First-principles data

When the etch step (*Si)(*SiH)2Si(NH2) + H2O(g) → (*Si)(*SiH)Si(NH2)(OH) + *SiH2 (H2O breaking the Si-Si chain bond) on hydrogen-terminated silicon (110) with one Si-H bond per top-layer atom (supercell cross-section 1.25 nm²) is calculated with r2SCAN+rVV10 (remark: its k-points omit Γ, so the gap may be too wide), the slab valence band maximum (VBM) including surface states, relative to vacuum, before reaction is -5.25 eV and the LUMO level of the slab before the etch step (E_vac = 0) is -3.18 eV.
When the reaction O-AlMe2* + AcOH → O-AlMe(OAc)* + CH4 (co-reactant's ligand exchange; following O-H* + AlMe3 → O-AlMe2* + CH4; the grafted Al is bonded to one O and one OH of the surface) on α-cristobalite SiO2(101) with a single-silanol density of 4.9 nm⁻² (slab area 1.63 nm² per cell) is calculated with r2SCAN+rVV10, the highest occupied orbital energy E_HOMO of the unreacted slab (vacuum level at zero) is -6.67 eV, the vacuum-aligned lowest empty level of the slab before the surface reaction is -1.56 eV and the μ_z(TS) − μ_z(initial surface) per cell with z pointing out of the surface is 0.47 e Å.
We ran r2SCAN+rVV10 on the etch step CH2F2(g) → CH2F (on 1 Sb) + F (on 1 Ga) (CH2F2 breaking its C-F bond) on bare GaSb(110) (1.58 nm² cell) (remark: its k-points omit Γ, so the gap may be too wide) and found that its slab valence band maximum (VBM) including surface states, relative to vacuum, before reaction is -5.12 eV and its LUMO level of the slab before the etch step (E_vac = 0) is -3.79 eV.
We ran r2SCAN+rVV10 on the etch step (*N)(*O)2Si(NH2) + HF(g) + NH3(g) → (*N)(*O)SiF(NH2) + *OH + NH3(g) (HF breaking the Si-O back bond, with NH3 as the proton's relay) on NH2/OH/NH-terminated a-Si2N2O (1.7, 3.4 and 3.4 groups/nm², respectively) (fourfold-coordinated Si, initially 1.63/1.64 Å from its O neighbors and 1.71/1.72 Å from its N neighbors, 1.63 Å bond dissociates, 1.18 nm² simulation cell) (remark: its edge-sharing tetrahedra may be unusually reactive; one patch of a glass that a learned potential made; one site of one small amorphous model; the surface is metastable, as it has a lower form) and found that its E_HOMO of the reacted slab (E_vac = 0, any gas product removed) is -5.79 eV, its lowest unoccupied energy level of the slab relative to vacuum after the reaction step and removal of any gaseous product is -1.29 eV and its change in perpendicular dipole moment per cell from the starting surface to the end of the step (positive towards the vacuum, any evolved gas removed) is -0.11 e Å.